DFT results

According to mBJ, Ba₃HfZrSnO₉ (space group P3m1, No. 156) has an electron effective mass of 1.03 m_e.

At the HSE06 hybrid DFT level, AgSb3O6 (space group P2/m) shows an electron effective mass of 0.62 m_e.

According to DFT (PBEsol), BeCd₄SeTe₄ (space group R3m, No. 160) has an electron effective mass of 0.08 m_e.

According to DFT-LDA, CaAg2SnSe4 (space group I-4) has an electron effective mass of 0.09 m_e.

At the optB88-vdW level, MgSn₃O₄ (space group I4mm, No. 107) shows an electron effective mass of 0.37 m_e.

At the v2-sregTM level, ordered Cd₀.₂₅Mg₀.₇₅Te (space group Pmm2, No. 25) shows an electron effective mass of 0.18 m_e.

According to rMS-RPBEl, ordered Mg₀.₅Zn₀.₅GeO₃ (space group C2/c, No. 15) has an electron effective mass of 0.32 m_e.

According to WC, LiTlRuH₆ (space group P312, No. 149) has an electron effective mass of 0.65 m_e.

According to r2SCAN meta-GGA, ordered Zn₀.₅Cd₀.₅P₂ (space group Pc, No. 7) has an electron effective mass of 0.55 m_e.

At the optB88-vdW level, CsNaMgSe₂ (space group I4̄m2, No. 119) shows an electron effective mass of 0.23 m_e.

According to r2SCAN meta-GGA, YIn2AlN4 (space group I-4) has an electron effective mass of 0.27 m_e.

According to DFT-LDA, ZrGeO₄ (zirconium germanate) (space group Cmmm, No. 65) has an electron effective mass of 0.37 m_e.

At the DFT (PBEsol) level, Be₂CuGaS₄ (space group I4̄2m, No. 121) shows an electron effective mass of 0.50 m_e.

At the optB88-vdW level, Zn₂SiO₄ (zinc silicate) (space group Cmmm, No. 65) shows an electron effective mass of 0.24 m_e.

At the DFT (PBEsol) level, K₂HgTe₂ (space group I4/mmm, No. 139) shows an electron effective mass of 0.33 m_e.

According to DFT (PBEsol), CsCu₃SSe (space group P3m1, No. 156) has an electron effective mass of 0.56 m_e.